First-principles data

GdGaO₃ (space group C2/m, No. 12) by DFT-PBEsol -> net magnetic moment μ 1.40 μB per atom
Cr3Si (space group Pm-3n) by DFT-r2SCAN -> density of states N(E) averaged over approximately EF ± 0.2 eV 0.648 states/eV per atom
ZrTiTe4, sheet by DFT-PBEsol -> density of states N(E) averaged over approximately EF ± 0.2 eV 0.419 states/eV per atom
ordered Ge₀.₈₇₅Si₀.₁₂₅ (space group P3m1, No. 156), (0001) biaxial strain, ε∥ = +3%, ε⊥ = 0 by DFT-PBE -> elastic strain energy 18.73 meV/atom, direction-averaged in-plane stress σip (positive for tension) 4.015 GPa
Ti₃SiC₄ (space group P4̄3m, No. 215) by PET-OMat-S (machine-learned potential) -> K0 163 GPa
Ag₃In₄ (space group I4/mmm, No. 139), uniaxial strain ε = -1.5% along [001] by DFT-PBEsol -> density of states N(E) averaged over approximately EF ± 0.2 eV 0.328 states/eV per atom
ZrCr₃N₄ (space group Cmmm, No. 65) by PET-OMat-S (machine-learned potential) (remark: not the ground state) -> polycrystalline shear modulus in the Voigt-Reuss-Hill approximation 133.3 GPa, VRH Young's modulus 329.8 GPa, Poisson's ratio (Voigt–Reuss–Hill average) 0.237, longitudinal sound velocity vl (polycrystalline) 7.766 km/s, speed of sound (shear waves, polycrystal) 4.558 km/s, Debye temperature (elastic) 702.7 K
ZnSiN2 (space group P3m1) by HSEsol -> calculated band-gap energy 1.86 eV
zinc-blende AlSb by optB88-vdW -> calculated min. direct gap 1.276 eV; vs measured: smallest direct gap 2.15 eV
Ti₂ScAlO₆ (space group P4/mmm, No. 123) by MACE-MPA-0 (machine-learned potential) -> enthalpy of formation -2.25 eV atom⁻¹
ScY₂AlO₆ (space group R3, No. 146) by WC -> direction-averaged hole mass mh (harmonic mean) 1.808 m₀
KCrAs₂S₇ (space group C2, No. 5), (001) biaxial strain, ε∥ = +2.4%, ε⊥ = 0 by SevenNet-0 (machine-learned potential) -> elastic strain energy 4.398 meV/atom, direction-averaged in-plane stress σip (positive for tension) 1.043 GPa
KLaTi₂O₆ (space group P4/mmm, No. 123), (001) plane strained biaxially by -1.2% by PET-OMat-S+D3(BJ) (machine-learned potential) -> mean atomic volume 11.8 Å³/atom
ScAlO₃ (space group R3c, No. 161) by DFT-r2SCAN -> calculated min. direct gap 5.420 eV
W3VS8 (space group Pmm2) by PBE+D3(BJ) -> unit cell dimension a 3.152 Å, lattice parameter b 11.92 Å, c-axis lattice parameter 5.464 Å, ρ 6.950 g/cm³, average nearest-neighbor distance ⟨dNN⟩ 2.381 Å, shortest V–neighbor distance in the first coordination shell 2.342 Å
AgLuS₂ (space group R3̄m, No. 166), lattice parameters set to KLuS₂ values by vdW-DF -> average electron effective mass 0.21 m₀
CaMg₂Sb₂ (space group P3̄m1, No. 164), uniaxial strain ε = +0.5% along [112̄0] by DFT-PBE -> ε(0) 17.6
MgSe (space group P6₃mc, No. 186) by DFT-PBE -> direction-averaged hole mass mh (harmonic mean) 0.561 m₀
CsPbBr₂Cl (space group P4/mmm, No. 123), (110) biaxial strain, ε∥ = +2%, ε⊥ = 0 by PET-MAD-S 1.6 (machine-learned potential) -> elastic strain energy 4.704 meV/atom, direction-averaged in-plane stress σip (positive for tension) 0.888 GPa
GeS₂ (space group I4̄2d, No. 122), uniaxial strain ε = +1% along [110] by HSE06@PBE -> calculated band-gap energy 3.60 eV; vs measured: unstrained GeS2 (phase not stated): band gap 3.4 eV
TiAuCu₂ (space group P4/mmm, No. 123), (001) plane strained biaxially by -3% by DFT-PBEsol -> density of states N(E) averaged over approximately EF ± 0.2 eV 0.752 states/eV per atom, spin polarization around the Fermi energy 20.41 %, highest spin moment of any atom 0.387 μB, elastic strain energy 9.688 meV/atom, direction-averaged in-plane stress σip (positive for tension) -3.047 GPa
ScB₇N₈ (space group Amm2, No. 38) by rev-vdW-DF2 -> ρ 2.523 g/cm³, average nearest-neighbor distance ⟨dNN⟩ 1.481 Å, unit cell dimension a 2.576 Å, lattice parameter b 12.68 Å, c-axis lattice parameter 9.379 Å, average distance from the Sc site to its 3 nearest neighbors 1.877 Å
SrPbZr₂O₆ (space group I4mm, No. 107) by MACE-MPA-0 (machine-learned potential) -> mean atomic volume 15.1 Å³/atom
Mg6CdZnSe8 (space group Cmmm) by DFT (LDA) -> unit cell dimension a 7.641 Å, lattice parameter b 21.67 Å, c-axis lattice parameter 3.810 Å, ρ 5.030 g/cm³, average nearest-neighbor distance ⟨dNN⟩ 2.680 Å, shortest Zn–neighbor distance in the first coordination shell 2.608 Å
ordered Si₁.₅Ge₀.₅C (space group Cm, No. 8), (001) plane strained biaxially by -0.75% by DFT-r2SCAN -> mean atomic volume 13.1 Å³/atom
NiW (space group P4/mmm, No. 123) by DFT-r2SCAN -> calculated band-gap energy 0.00 eV
CdMn₂ZnSe₄ (space group Pm, No. 6), (100) plane strained biaxially by +1.5% by DFT-PBE -> largest Se–ligand distance in the first coordination shell 2.670 Å, strain along the (100) plane normal -1.244 %
half-Heusler LiMgAs, uniaxial strain ε = +0.75% along [001] by DFT-PBE -> mean atomic volume 20.0 Å³/atom
CuPtAsI (space group P3m1, No. 156) by SevenNet-0 (machine-learned potential) -> enthalpy of formation -0.11 eV atom⁻¹
NiIrZnSi (space group F4̄3m, No. 216), at 6 GPa by PET-OMat-S (machine-learned potential) (remark: without LO-TO splitting) -> ω_max(Γ) 272 1/cm
WMoC (space group P3m1, No. 156), uniaxial strain ε = -4.5% along [11̄00] by WC -> calculated band-gap energy 0.00 eV
1T-HfS₂, uniaxial strain ε = +2% along [11̄00] by DFT (LDA) -> direction-averaged hole mass mh (harmonic mean) 0.634 m₀